DFT results

With DFT-r2SCAN, we obtain for Li₆TlNbO₆ [R3̄m, rhombohedral] an ab-plane effective electron mass of 0.91 m_e and an electron effective mass me* along the c direction of 1.8 m_e.

Calculations on Cs₃Pm₃PaS₈ [R3̄m, rhombohedral] with r²SCAN+rVV10 yield an ab-plane effective electron mass of 0.62 m_e and an electron effective mass me* along the c direction of 0.74 m_e.